Computed values

## hydroxylated m-HfO2(-111) with terminal and bridging OH coverages of 2.3 and 2.3 nm⁻², O atom (in C6H14O3V; bonded to V) of the adsorbed product of the step O-H* + VO(OiPr)3 → O-VO(OiPr)2* + iPrOH, surface concentration Γ = 0.76 nm⁻²
r²SCAN ΔSCF on r²SCAN+rVV10 geometries results
remark: not checked against measurements; the product may have lower forms
core-level O 1s binding-energy shift (relative to O bonded to V in gaseous VO(OiPr)3): -0.82 eV
initial-state part of the O 1s shift (relative to O bonded to V in gaseous VO(OiPr)3): 0.35 eV
final-state (screening) part of the O 1s shift (relative to O bonded to V in gaseous VO(OiPr)3): -1.17 eV